HfZr<sub>5</sub>NbN<sub>7</sub> in R3m, neutral missing Zr atom (site 2 of 5), 42-atom simulation cell, with respect to the elemental phases by TM (remark: doubtful: it includes the strain energy of another functional's geometry) => E<sub>f</sub> 3.16 eV
ordered TaW<sub>0.2</sub>Mo<sub>0.8</sub> in P4/mmm by HSE06 => electronic density of states near the Fermi level (within about 0.2 eV) 0.624 states/eV per atom
NiCo<sub>2</sub>Te<sub>4</sub> in I4<sub>1</sub>/amd, neutral Ni interstitial, 28-atom host supercell by r2SCAN => electronic density of states near the Fermi level (within about 0.4 eV) 0.398 states/eV per atom
In2NAs in Pmc21, (110) surface, 10.1 Å film by r²SCAN+SOC => calculated minimum vertical band gap 0.816 eV
Mg<sub>3</sub>Ga(11-20) slab in P-6m2, slab thickness = 6.4 Å by PBEsol => E<sub>surf</sub> 0.75 J/m²
RhPd<sub>4</sub>Ni<sub>4</sub>, (100)-oriented film, about 8 Å thick, orientation given in the ordered crystal's axes, with cobalt in place of the outermost nickel by BEEF-vdW => vacuum work function 4.71 eV
RbLi2YCl6 in R-3, (11-20) surface, 13.0 Å film by r²SCAN+rVV10 => electron affinity (EA) 2.44 eV
ordered In<sub>0.4</sub>Ga<sub>0.6</sub>P<sub>0.2</sub>As<sub>0.8</sub> in Cm, neutral missing As atom (next to 2 Ga and 2 In), 30-atom simulation cell, with respect to the elemental phases by r²SCAN+D3(BJ)-ATM => E<sub>f</sub> 2.94 eV
MgAgF4 in P21/c, (001) surface, 8.1 Å film by r2SCAN => average nearest-neighbor distance 1.963 Å, height difference between the highest and lowest nuclei in the film 7.106 Å, minimum nearest-neighbour distance 1.907 Å
Ti10Sn7 in P-31m, (10-10) surface, 14.1 Å film by PBEsol => vacuum work function 4.49 eV
BaAlSnH, (11-20)-oriented film, about 11 Å thick, orientation given in the ordered crystal's axes, with iodine in place of the outermost hydrogen by HSE06 => ionisation energy 4.47 eV
ordered ZnSe<sub>0.5</sub>Te<sub>0.5</sub>(010) slab in Cm, slab thickness = 6.2 Å by r²SCAN+D4 (remark: doubtful: it includes the strain energy of another functional's geometry) => E<sub>surf</sub> 0.46 J/m²
B<sub>2</sub>NP in Pmc2<sub>1</sub> by HSE06 => a 2.870 Å, unit-cell parameter b 5.017 Å, unit cell dimension c 4.761 Å, D<sub>calc</sub> 3.227 g/cm³, average nearest-neighbor distance 1.689 Å, minimum nearest-neighbour distance 1.594 Å
Ca<sub>2</sub>Cu<sub>3</sub>NiAs<sub>4</sub> in P-4m2, Au-for-Cu substitution (4-fold site), substituted fraction x = 1/12 by HSE06 => substitutional energy 0.54 eV
La<sub>4</sub>CuZn(110) slab in P4/mmm, slab thickness = 7.9 Å by HSE12 (remark: doubtful: it includes the strain energy of another functional's geometry) => E<sub>surf</sub> 0.74 J/m²
KMo2O2Cl7 in C2/c by PBEsol => ΔH<sub>f</sub> -1.39 eV/atom